Computed values

Q: What does r2SCAN give for LiNaTa2O6 (R3)?
A: The harmonic mean of the directional hole effective masses is 2.726 m0.